First-principles data

Compound, Symmetry, observed, Theory, Lowest hole effective mass in any crystal direction [m_e], Largest principal effective mass of holes [m_e], Energy separation between the VBM and the opposite-spin valence band edge [eV], Energy separation to the next band at the valence band maximum [eV]
zincblende CdS, F-43m, "CdS (wurtzite, P63mc): hole mass 0.8 m_e", r²SCAN+rVV10, 0.86, 0.86, 0.00, 0.00
rhombohedral F6 Ti1 Zn1, R-3, -, r²SCAN+U+rVV10, 3.63, 5.46, 0.00, 0.11